Computed values

PBE+D3(BJ) predicts that a Mg_In center (site 2 of 5) in In₅As₂Sb₃ (R3m, rhombohedral) (20% Mg-doped) (remark: doubtful) has a density of states N(E) averaged over approximately EF ± 0.4 eV of 0.321 states/eV per atom.